We ran r²SCAN-D4//ωB97X-D3(BJ) on the gas-phase dissociative electron attachment e⁻ + WO2Me2 → WO2Me⁻ + CH3 (remark: not checked against measurements) and found that its thermodynamic threshold (T = 0 K) is 1.71 eV. We ran r²SCAN on r²SCAN+rVV10 geometries on an N atom (bonded to 2 C and Hf, and to Zr of the surface; one of 2 alike) of intact adsorbed Hf(NMe2)4 on clean (-111) face of ZrO2 in the monoclinic phase (adsorption density 0.75 nm⁻²) and found that its Bader atomic charge q(N) in the electronic ground state is -1.32 e, its q_Bader(N) with the core hole (hole charge included) is -1.22 e, its number of electrons gained by the adsorbate on core-hole formation from Bader analysis, which overestimates the charge transfer is 0.22 and its highest minus lowest initial-state N 1s core-level shift (CLS) among like atoms is 0.30 eV. We ran DFT-r2SCAN on Se at a substitutional site in diamond (carbon) and found that its Bader charge on Se for defect charge state q = +2 is 1.13 e, its Bader charge on Se for defect charge state q = +1 is 1.06 e, its Bader charge on Se for defect charge state q = 0 is 1.03 e and its Bader charge on Se for defect charge state q = -1 is 0.87 e. We ran rev-vdW-DF2 on the reaction cymene* → cyclo[C(C(CH3)2)CHCHC(CH3)CHCH]* + H* on Ru(0001) (cymene: p-cymene) (remark: this method missed its lab check) and found that its activation barrier relative to the adsorbed reactant is 0.11 eV and its E_a,app (from the gas-phase reactant) is -2.64 eV. When W migration by the vacancy mechanism in TaSi2 in P6222 (on Ta's site, paired with a vacancy of Ta) is calculated with optB86b-vdW on r²SCAN geometries (remark: not checked against measurements), the vacancy–solute binding energy, positive for attraction is 0.19 eV. When the recoil ejection of N from the surface of clean TiN(100) (outermost N atom with 5 N-Ti bonds to the surface, 9.635 eV recoil along the outward surface normal, 0.71 nm² cell, 0 K, single trajectory) is calculated with r²SCAN molecular dynamics, the backward pull on the N atom 62.61 fs into the trajectory is 0.28 eV/Å. We ran scalar-relativistic PBE0 on an isolated pair of neutral Mg and Te atoms (lowest electronic state found, head-on collision, by centre-of-mass energy) (remark: not checked against measurements) and found that its distance of closest approach r_0 at E = 1 eV is 1.943 Å, its distance of closest approach r_0 at E = 3 eV is 1.826 Å, its distance of closest approach r_0 at E = 10 eV is 1.599 Å, its distance of closest approach r_0 at E = 30 eV is 1.317 Å, its distance of closest approach r_0 at E = 100 eV is 1.013 Å and its distance of closest approach r_0 at E = 300 eV is 0.777 Å. We ran r²SCAN+rVV10 on La-substituted anatase TiO2 with 2 La on the Ti sublattice and 1 vacancy on the O sublattice per 12 f.u. (most stable configuration found, fully relaxed cell, P1 symmetry, ideal anatase axes with a ≤ b) (remark: not checked against measurements; the anatase cell is partly reconstructed; includes local shifts around the defects) and found that its average polar shift of Ti in the a direction is 0.037 Å, its avg. Ti polar shift ∥ b is 0.032 Å, its average Ti polar off-centering along c is 0.010 Å and its ionic polarization calculated from formal charges is 13.3 μC/cm2. When gaseous (CH3)2NCH2CHCH3 is calculated with ωB97M-V//ωB97X-D3(BJ) (remark: not checked against measurements), the EA_ad is 0.07 eV. We ran binary-encounter-Bethe (BEB) theory on Hartree-Fock orbitals with an ωB97M-V threshold on gaseous SiMeF (name: fluoro(methyl)silicon) (remark: not checked against measurements) and found that its maximum total EI cross section is 6.97 Å² and its peak position of the electron-impact ionization cross section is 74 eV. We ran scalar-relativistic ωB97M-V on an isolated pair of neutral Ca and Ir atoms (lowest electronic state found, relative to the separate atoms) (remark: not checked against measurements) and found that its interatomic potential energy U(r) at r = 0.7 Å is 658.4 eV, its interatomic potential energy U(r) at r = 0.8 Å is 384.3 eV and its interatomic potential energy U(r) at r = 0.9 Å is 228.6 eV. When bis(acetylacetonato)dicarbonylruthenium adsorbed on bare W(110) (1.48 nm² cell) is calculated with optB88-vdW//r²SCAN+rVV10 (remark: not checked against measurements; crowded by its periodic images; the adsorbed molecule has a nearly broken bond), the adsorption energy of the intact molecule, negative when bound is -4.77 eV. We ran DFT-r2SCAN on an O vacancy (charge +1; the missing O was bonded to 2 In and 1 Ga; nearest metals Ga at 1.8 Å, In at 2.1 Å, In at 2.7 Å, In at 2.9 Å and In at 3.7 Å) in amorphous In-Ga-O with In:Ga = 3:1 (remark: not checked against measurements; a learned potential made the glass; this form is never the stable one in HSE06) and found that its overall ESR hyperfine broadening from In, Ga and H nuclei (standard deviation σ) is 79.3 mT, its rms width of the whole ESR spectrum from In, Ga and H hyperfine coupling with the dominant nucleus omitted is 34.8 mT and its spin-density participation ratio normalised to a cell of about 180 atoms is 0.039. We ran rev-vdW-DF2 on SiHCH3* decomposition to CH3* and SiH* over the Si-terminated (210) facet of TiSi (lattice parameters ordered b < c < a) (remark: not checked against measurements) and found that its ΔE of reaction with adsorbates at infinite separation is 0.70 eV. When the transition state of the gas-phase oxygen transfer Ir(acac) + N2O → IrO(acac) + N2 (triplet path; acac: acetylacetonate) is calculated with ωB97X-D3(BJ), the absolute value of the imaginary frequency is 45 cm^-1, the r_Ir–N (extra reactant–reactant bond) is 1.97 Å, the bond order (Mayer) of the additional Ir···N bonding interaction between the reactants is 0.84, the Hirshfeld fragment charge (first reactant) is 0.34 e and the net spin population on the first reactant fragment is 0.99. We ran HISS on In substituting for Ga paired with a N-site vacancy in hexagonal gallium mononitride (spin magnetic moments of 0 and 1 μB in charge states +1 and 0, respectively) (remark: this method missed its lab check) and found that its ε(0/+) − E_v is 3.55 eV and its donor ionization energy (0/+) is 0.51 eV. When a Zn atom (neighbours O at 1.98, 2.00 and 2.01 Å; H at 1.65 Å; nearest metal Zn at 2.66 Å; 1.65 Å from the defect) at an O vacancy holding one H (charge +1; as H on metal; the missing O was bonded to 1 Ga and 3 Zn; nearest metals Zn at 1.8 Å, Zn at 1.9 Å, Zn at 2.6 Å, Ga at 3.0 Å and In at 3.4 Å) in glassy InGaZnO4 is calculated with LAK ΔSCF on r²SCAN geometries (remark: not checked against measurements; a learned potential made the glass; without the cell's charged background, about 0.2 eV higher per unit of positive charge), the Zn 2p chemical shift in binding energy, referenced to the average of all Zn sites in the defect-free film is 0.41 eV. We ran harmonic transition-state theory on RPBE//rev-vdW-DF2 on the reaction Mo(NH2)I2* → Mo(NH)I2* + H* on Mo/N-terminated β-Mo2N(001) (remark: the program warned about an electronic state) and found that its log₁₀ of the forward rate constant k_f (s⁻¹) at 200 °C is -1.7, its log₁₀ of the forward rate constant k_f (s⁻¹) at 300 °C is 1.1, its log₁₀ of the forward rate constant k_f (s⁻¹) at 400 °C is 3.0 and its 300 °C reverse rate constant per site at unit coverages, log10(k/s⁻¹) is -1.3. We ran PBE0-D3(BJ)//ωB97X-D3(BJ) on the gas-phase dissociation MoOCl(OiPr) → MoO(OiPr) + Cl (remark: not checked against measurements) and found that its BDE at 0 K is 4.32 eV. We ran HSE06 on r²SCAN geometries on a Ga atom (neighbours O at 1.81, 1.82 and 2.00 Å; nearest metal Ga at 2.65 Å; 2.53 Å from the defect) with the most spin in its sphere at an O vacancy holding one H (charge 0; as H on metal; the missing O was bonded to 2 Ga and 2 Zn; nearest metals Zn at 1.7 Å, Ga at 2.1 Å, Zn at 2.4 Å, Ga at 2.5 Å and Ga at 3.5 Å) in amorphous Ga-Zn-O with Ga:Zn = 2:1 (remark: a learned potential made the glass; this form is never the stable one in HSE06) and found that its s-orbital spin population in the atom's PAW sphere is 0.085 electrons, its n_p↑ − n_p↓ within the atomic PAW sphere is 0.086 electrons and its l = 2 spin population in the atom's PAW augmentation sphere is 0.019 electrons. We ran r²SCAN + transition-state theory with r²SCAN vibrations on niobium trialuminide (Al3Nb) in I4/mmm (Al-rich by 0.2 at.%, D0_22 phase) (remark: this method missed its lab check on diffusion in compounds; leaves out a mechanism that could be faster; a lower path may exist) and found that its diffusion activation energy Q of Nb in the c direction at 300 °C (net atomic transport, not tracer) is 6.03 eV, its lg D of Nb parallel to c at 100 °C, mass-transport diffusivity rather than tracer diffusivity, D in cm² s⁻¹ is -81.3, its lg D of Nb parallel to c at 300 °C, mass-transport diffusivity rather than tracer diffusivity, D in cm² s⁻¹ is -52.9, its lg D of Nb parallel to c at 400 °C, mass-transport diffusivity rather than tracer diffusivity, D in cm² s⁻¹ is -45.0, its Arrhenius pre-exponential term for net Nb transport diffusivity along [001], not tracer diffusivity is 1 cm²/s and its activation volume of the non-tracer, net-transport diffusivity of Nb in the [001] direction is 1.35 atomic volumes. We ran PBE0-D3(BJ) on the gas-phase reaction BMe3 + HF → BMe2F + CH4 and found that its ΔrH(298 K) is -144.0 kJ/mol and its reaction entropy at 298 K and 1 bar is -5 J/(mol K). We ran ωB97M-V//ωB97X-D3(BJ) on the gas-phase dissociation MoCp2F2⁻ (rearranged) → MoCpF2⁻ + Cp (remark: not checked against measurements) and found that its dissociation energy at 0 K is 2.31 eV. We ran HSE06 ΔSCF on r²SCAN+rVV10 geometries on a Br atom (bonded to H, and to Hf of the surface; donating an H bond to O) of intact adsorbed HBr on hydroxylated (-111) surface of monoclinic HfO2 with 2.3 terminal and 2.3 bridging OH groups per nm² (adsorption density 0.76 nm⁻²) (remark: not checked against measurements; at best metastable, as a reacted form is lower) and found that its chemical shift ΔE_b of the bromine 3d5/2 binding energy relative to bromine bonded to hydrogen in HBr vapour is -2.29 eV.